1. Ta3PtS8, sheet: WC (remark: doubtful: it includes the strain energy of another functional's geometry) energy of mixing from TaS2 and PtS2 as such sheets 99.11 meV/atom